Q: What does DFT (PBE) give for CeNi4Cd [No. 216] (+0.75% strain applied along the [001] axis)?
A: The lowest optical phonon at the zone centre (negative if imaginary) is 106.0 cm⁻¹.

Q: What does PBEsol+D3(BJ) give for InGa3S4 [P3m1] (on the lattice of InGa3Se4)?
A: The computed band gap is 0.55 eV.